{"formula": "reaction of the HF2⁻ anion with GeH(GeH3)2–SiH3 (model compound for SiGe) that cleaves the Ge–Si linkage in water", "case": "adduct-free direct pathway, 1 M etchant, 3 added explicit waters", "xc": "LC-ωPBE-D3(BJ)/SMD//B3LYP-D4", "remark": "this method missed its lab check; the change with temperature is unreliable; ωB97M-V's barriers for Ge and SiGe are far above those from measured etch rates", "common logarithm of the transition-state theory (TST) rate per bond per second in 1 molar etchant at 80 °C": -17.3}
{"formula": "Si(nPr)(OMe)3 adsorbed on α-cristobalite SiO2(101) with 4.9 single silanols per nm²", "case": "molecular adsorption, coverage 0.61 nm⁻²", "xc": "r2SCAN+rVV10", "E_def(surface) [eV]": 0.37, "adsorbate distortion energy [eV]": 0.11, "interaction energy of the deformed adsorbate and surface [eV]": -1.62, "E_ads,nl (nonlocal dispersion part of the adsorption energy) [eV]": -0.43}
{"formula": "wurtzite AlN with Mg on 16.7% of the cation sites and Si on 16.7% of the cation sites", "case": "(0001) film at +2% biaxial strain, one quasi-random Al32Mg8Si8N48 cell, single domain", "xc": "r2SCAN+rVV10", "remark": "not checked against measurements", "elastic constant C11 [GPa]": 338, "elastic constant C12 [GPa]": 105, "elastic constant C13 [GPa]": 103, "elastic constant C33 [GPa]": 293, "elastic constant C44 [GPa]": 120}
{"formula": "the reaction SiHCl3* → SiHCl2* + Cl* on Ni/Si-terminated NiSi(111) precovered with 2.6 Si per nm²", "case": "1.16 nm² cell", "xc": "rev-vdW-DF2", "remark": "this method missed its lab check on clean surfaces' barriers; the clean surface was searched harder than the layer", "coverage-induced shift of the transition-state energy from its clean-surface value, both relative to the gas phase [eV]": 0.48}
{"formula": "Lu-rich antiphase boundary on (1 0 0) with displacement vector 1/2[1 -1 0] in L12 Al3Lu", "xc": "r2SCAN", "excess volume per area (against the perfect crystal with as many atoms) [Å]": 0.38, "shortest Al-Al contact [Å]": 2.94, "minimum Al–Lu separation [Å]": 2.92, "shortest Lu-Lu contact [Å]": 3.23}
{"formula": "amorphous In-Zn oxide (In:Zn = 1:3)", "case": "O atom (of a hydroxyl; neighbours Zn at 1.94 Å (which has 4 O), Zn at 1.97 Å (4 O), Zn at 2.09 Å (4 O); H at 1.015 Å; 1.02 Å from the defect) at interstitial H (charge +1; as a hydroxyl; nearest metals Zn at 2.4 Å, Zn at 2.5 Å, Zn at 2.5 Å, Zn at 2.5 Å and In at 2.6 Å)", "xc": "HSE06 on r2SCAN geometries", "remark": "such values missed their lab check; a learned potential made the glass", "¹⁷O C_Q [MHz]": -3.82, "quadrupole asymmetry parameter η": 0.53}
{"formula": "1L-In2S3 (α-In2Se3 type)", "case": "at +2% biaxial strain, uniform polarization reversal at fixed lattice, starting with the fourfold metal below and sixfold above, s is the path length over all atoms", "xc": "r2SCAN+rVV10", "remark": "not checked against measurements", "height of the middle anion above the metals' mean at s = 2.17 Å [Å]": 0.07, "height of the middle anion above the metals' mean at s = 2.47 Å [Å]": 0.00}
{"formula": "Sn-substituted InAs (F-43m, 1.56% Sn occupancy on the In site, 2.8×10²⁰ cm⁻³)", "case": "neutral dopants in a periodic supercell, lattice constants fixed at the undoped r2SCAN+rVV10 values, without SOC", "xc": "LAK on r2SCAN geometries", "remark": "not checked against measurements", "energy shift of the top of the valence band on doping, with the cores of the host atoms lined up [eV]": -0.020, "band-unfolding weight of the VBM state [%]": 99, "Sn character at the top of the valence band [%]": 0.2, "doping-induced conduction band edge shift (aligned at the host cores) [eV]": -0.059, "Bloch character retained by the conduction band edge [%]": 97, "Sn contribution to the conduction band minimum [%]": 1.8}
{"formula": "zirconium diboride", "sg": "P6/mmm", "case": "AlB2 prototype, fully relaxed shear in the (10-10)[-12-10] slip system", "xc": "r2SCAN", "minimum eigenvalue of the acoustic tensor at 17.5% shear strain [GPa]": 4.8}
{"formula": "freestanding Ga2O3 membrane with (100) faces and 4 cation layers, taken from the β polymorph (C2/m)", "case": "hkl relative to a 12.2 Å × 3.0 Å × 5.8 Å cell, unpassivated", "xc": "r2SCAN+rVV10", "remark": "not checked against measurements", "surface stress σ_s parallel to the 3.04 Å side of the cell (+ tensile, − compressive) [N/m]": 3.38, "in-plane surface stress normal to the 3.04 Å lattice vector (positive = tensile) [N/m]": 1.68, "absolute shear surface stress along the 3.04 Å lattice vector [N/m]": 0.00}
{"formula": "Hf5Si3", "sg": "P63/mcm", "case": "geometry optimized at the r²SCAN level", "xc": "r2SCAN with spin–orbit coupling + Boltzmann transport with a constant relaxation time", "remark": "the same calculation in r2SCAN missed its lab check on Hall coefficients for a constant mean free path; the mean Hall coefficient's sign depends on the scattering that is assumed", "ordinary Hall coefficient for B ∥ a and ω_cτ ≪ 1 at 295 K (R_H < 0 for electrons) [×10⁻¹⁰ m³/C]": -0.933, "low-field ordinary Hall coefficient R_H at 295 K for B ∥ c [×10⁻¹⁰ m³/C]": 7.37, "direction-averaged ordinary low-field Hall coefficient R_H at 295 K (negative for electrons) [×10⁻¹⁰ m³/C]": 1.83}
{"formula": "wz-ZnO with a cation-site Mg concentration of 33.3%", "case": "(0001) film, biaxial strain ε = +1%, one quasi-random cation arrangement in a Zn32Mg16O48 cell", "xc": "r2SCAN+rVV10", "remark": "this method missed its lab check", "ε∞ (E ⊥ c)": 3.67, "high-frequency dielectric constant parallel to the c axis": 3.72}